HSE run on BeHg3Te4 (#215) finished: calculated E_gap = 0.85 eV
HSE06, of the electrons alone, at long wavelengths run on CdMg2O3 (#164) finished: birefringence magnitude = 0.013, optical refractive index = 1.906